DFT results

AlNaS2 [R-3m]
functional: AM05
electron effective mass: 0.24 m_e

AlZnPS [R3m]
functional: DFT-PBEsol
electron effective mass: 0.20 m_e

BeCaSbH [P3m1]
functional: PBEsol+D3(BJ)
electron effective mass: 0.49 m_e

Al2GaInSb3As [Cm]
functional: optB88-vdW
electron effective mass: 0.04 m_e

ordered Hg0.5Zn0.5Se [I-42d]
functional: r2SCAN+SOC
electron effective mass: 0.04 m_e

MgLi2GeSe4 [I-4]
functional: DFT-PBEsol
electron effective mass: 0.62 m_e

Li2SiSe3 [Imm2]
functional: DFT-PBEsol
electron effective mass: 0.39 m_e

CdMgC2N4 [R-3m], 1 + 1 superlattice
functional: DFT (r2SCAN)
electron effective mass: 0.88 m_e

CdRb2F2Br2 [I4/mmm]
functional: r2SCAN+D3(BJ)
electron effective mass: 0.44 m_e

LiSc2BiO6 [R3]
functional: WC
electron effective mass: 0.71 m_e

CuBSSe [I212121]
functional: SG4
remark: doubtful
electron effective mass: 0.43 m_e

VAlO4 [F-43m]
functional: LDA+U
electron effective mass: 3.32 m_e

Cd6S2Te3Se [P1]
functional: EV93
electron effective mass: 0.13 m_e

Ba2MgTeO6 [Fm-3m]
functional: DFT (r2SCAN)
electron effective mass: 0.37 m_e

PtZnMgO4 [Imma]
functional: DFT-PBEsol
electron effective mass: 0.47 m_e

Zn6S5O [Pm]
functional: DFT (r2SCAN)
electron effective mass: 0.22 m_e

Lu4S4TeSe [C2/m]
functional: WC
electron effective mass: 0.35 m_e

PbIn2GeI4Br2 [Cm]
functional: DFT (r2SCAN)
electron effective mass: 0.49 m_e

PbSi3Ge8 [P1]
functional: DFT (r2SCAN)
remark: doubtful
electron effective mass: 0.13 m_e

Sr2HfZrO6 [Cm]
functional: SCAN+rVV10
electron effective mass: 0.48 m_e

NiLaSb [F-43m]
functional: DFT-PBEsol
electron effective mass: 0.53 m_e

ScLu3S8 [P1]
functional: DFT (r2SCAN)
electron effective mass: 0.46 m_e

ZnMg3Ge2O8 [Cm]
functional: DFT-PBEsol
electron effective mass: 0.29 m_e

Tl2K2Se3S [Fmm2]
functional: DFT (LDA)
electron effective mass: 0.33 m_e